r2SCAN+rVV10 with HSE06 band edges predicts that P-3m1 MgI2(0001) on P-3m1 CaZn2P2(0001) has a valence band offset Ev(MgI2) − Ev(CaZn2P2) of -2.66 eV and a conduction band offset Ec(MgI2) − Ec(CaZn2P2) of -0.0154 eV. r2SCAN+rVV10 with HSE06 band edges predicts that SrF2(111) on an AlF3(01-12) substrate has a valence band offset Ev(SrF2) − Ev(AlF3) of 1.34 eV and a conduction band offset Ec(SrF2) − Ec(AlF3) of -0.334 eV. r2SCAN+rVV10 with HSE06 band edges gives SiO2(101) [P41212] on a CuBS2(103) substrate, lattice match 2 a valence band offset Ev(SiO2) − Ev(CuBS2) of -3.91 eV and a conduction band offset Ec(SiO2) − Ec(CuBS2) of 0.908 eV. r2SCAN+rVV10 with HSE06 band edges gives Ta2O5(110) on a P(010) substrate a valence band offset Ev(Ta2O5) − Ev(P) of -2.20 eV and a conduction band offset Ec(Ta2O5) − Ec(P) of 2.10 eV. r2SCAN+rVV10 with HSE06 band edges gives KMgF3(100) on a La2O2Te(102) substrate a valence band offset Ev(KMgF3) − Ev(La2O2Te) of -5.70 eV and a conduction band offset Ec(KMgF3) − Ec(La2O2Te) of 1.48 eV. r2SCAN+rVV10 with HSE06 band edges gives F-43m InP(100) on Cmce LaOS(201) a valence band offset Ev(InP) − Ev(LaOS) of 0.379 eV and a conduction band offset Ec(InP) − Ec(LaOS) of -0.753 eV. r2SCAN+rVV10 with HSE06 band edges predicts that Na2Se(111) on a KPrS2(0001) substrate (remark: 4f levels left out) has a valence band offset Ev(Na2Se) − Ev(KPrS2) of 0.678 eV and a conduction band offset Ec(Na2Se) − Ec(KPrS2) of 0.550 eV. r2SCAN+rVV10 with HSE06 band edges predicts that AlN(10-10) on a Zn2V2O7(110) substrate has a valence band offset Ev(AlN) − Ev(Zn2V2O7) of 1.75 eV and a conduction band offset Ec(AlN) − Ec(Zn2V2O7) of 3.94 eV. r2SCAN+rVV10 with HSE06 band edges gives CaSe(100) on an AlInAs2(100) [zincblende (110)] substrate, lattice match 2 a valence band offset Ev(CaSe) − Ev(AlInAs2) of -0.642 eV and a conduction band offset Ec(CaSe) − Ec(AlInAs2) of 0.807 eV. r2SCAN+rVV10 with HSE06 band edges gives KBr(100) on a PrOI(001) substrate (remark: 4f levels left out) a valence band offset Ev(KBr) − Ev(PrOI) of 0.281 eV and a conduction band offset Ec(KBr) − Ec(PrOI) of 1.48 eV. r2SCAN+rVV10 with HSE06 band edges gives Fm-3m KI(100) on Pmc21 ScAlN2(110) [wurtzite (10-10)], fit 3 a valence band offset Ev(KI) − Ev(ScAlN2) of -1.16 eV and a conduction band offset Ec(KI) − Ec(ScAlN2) of -0.662 eV. r2SCAN+rVV10 with HSE06 band edges predicts that monoclinic Ga2O3(100) on an Y6WO12(11-20) substrate has a valence band offset Ev(Ga2O3) − Ev(Y6WO12) of -1.62 eV and a conduction band offset Ec(Ga2O3) − Ec(Y6WO12) of -1.87 eV.